DFT (r2SCAN) run on Zr3Ta3FeGa2 [P-62m, no. 189] finished: L* = 76, a* value = 1, yellowness (b*) = 3, C* value in CIELAB color space = 3
DFT (r2SCAN) run on HfZrGe2Sb2 [P4mm, no. 99] finished: L* = 76, a* value = 1, yellowness (b*) = -2, C* value in CIELAB color space = 2
DFT (r2SCAN) run on TiRhPd2 [P4/mmm, no. 123] finished: L* = 86, a* value = -4, yellowness (b*) = 3, C* value in CIELAB color space = 5
DFT (r2SCAN) run on Sc2PdCu2 [P4/mbm, no. 127] finished: L* = 73, a* value = 13, yellowness (b*) = 4, C* value in CIELAB color space = 14
DFT (r2SCAN) run on La2Ru2Ge2B [C2/m] finished: L* = 73, a* value = -1, yellowness (b*) = 3, C* value in CIELAB color space = 3
DFT (r2SCAN) run on Ca2Zn2Ga [C2/c, no. 15] finished: L* = 85, a* value = 2, yellowness (b*) = 6, C* value in CIELAB color space = 6
DFT (r2SCAN) run on Nb2CrRu [Fm-3m] finished: L* = 84, a* value = 2, yellowness (b*) = 3, C* value in CIELAB color space = 4
DFT (r2SCAN) run on LaRuGa [Pnma, no. 62] finished: L* = 77, a* value = 1, yellowness (b*) = -1, C* value in CIELAB color space = 1
DFT (r2SCAN) run on Y2MnAl3 [P6_3/mmc, no. 194] finished: L* = 79, a* value = 0.00, yellowness (b*) = 3, C* value in CIELAB color space = 3
DFT (r2SCAN) run on ZrPdZn4 [P6/mmm] finished: L* = 77, a* value = -1, yellowness (b*) = 6, C* value in CIELAB color space = 6
DFT (r2SCAN) run on MgAg2In [P6_3/mmc, no. 194] finished: L* = 85, a* value = 4, yellowness (b*) = -3, C* value in CIELAB color space = 5
DFT (r2SCAN) run on Ti5Rh4Ga [P4/mmm, no. 123] finished: L* = 74, a* value = 2, yellowness (b*) = 0.00, C* value in CIELAB color space = 2